| compound | symmetry | functional | remark | magnetization M [μB per atom] |
|---|---|---|---|---|
| ZrTiFe4 | P-3m1 | r²SCAN | - | 1.18 |
| Ba2CuNbO6 | R-3m | r²SCAN | - | 0.20 |
| RbTlS | P63/mmc | r²SCAN | - | 0.00 |
| Cs2InAsBr6 | Fm-3m | r²SCAN+rVV10 | - | 0.00 |
| Ni2GaO4 | Fd-3m | r²SCAN | - | 0.43 |
| Cu2O(SeO4) | C2/m | r²SCAN+rVV10 | - | 0.00 |
| MgCoMnF6 | C2/m | r²SCAN+U | - | 0.56 |
| NiFeO(AsO4) | Pnma | r²SCAN+U | - | 0.00 |
| KAlSiO4 | R-3 | r²SCAN | - | 0.00 |
| YRhP | Pnma | r²SCAN | - | 0.00 |
| CsRuO3 | Pmmn | r²SCAN | - | 0.00 |
| NiRuSb6 | C2/m | r²SCAN | - | 0.00 |
| Nb2CO2 | R-3m | r²SCAN+rVV10 | - | 0.00 |
| Li6BeO4 | P42/nmc | r²SCAN | - | 0.00 |
| MnFe3Ge2 | P-62m | r²SCAN | - | 1.62 |
| Ta3Ge2 | P4/mbm | r²SCAN | - | 0.00 |
| SrPdSnF | P4/nmm | r²SCAN | - | 0.00 |
| DyZnGa2Ge3 | P1 | r²SCAN | 4f moments left out | 0.00 |
| KMoO3 | Pm-3m | r²SCAN | the magnetic order is undecided | 0.03 |
| Cs3SbBr6 | Fm-3m | r²SCAN+rVV10 | - | 0.00 |
| Cs2HgO2 | I4/mmm | r²SCAN | - | 0.00 |
| VBN2 | R3m | r²SCAN | - | 0.00 |
| KBaInP2 | Ima2 | GGA-PBE | - | 0.00 |
| YBiTe3 | R3m | optB86b-vdW | - | 0.00 |